{"compound": "NbW3S6Se2", "space_group": "Imm2, no. 44", "system": "neutral W-site vacancy (next to 3 S and 3 Se), 24-atom cell", "method": "r²SCAN+D3(BJ)", "density of states within about 0.4 eV of the Fermi energy [states/eV per atom]": 0.355}
{"compound": "AgCu8", "space_group": "R-3, no. 148", "method": "SG4", "density of states within about 0.2 eV of the Fermi energy [states/eV per atom]": 0.303}
{"compound": "Mo3Ir2Cu3", "space_group": "R32, no. 155", "system": "neutral Cu-site vacancy, 32-atom cell", "method": "r²SCAN+SOC", "density of states within about 0.4 eV of the Fermi energy [states/eV per atom]": 0.660}
{"compound": "ThOPo", "space_group": "P4/nmm, no. 129", "system": "substitutional Bi on the Po site, 1 in 8", "method": "DFT (PBEsol)", "remark": "doubtful", "energy of substitution [eV]": 1.27}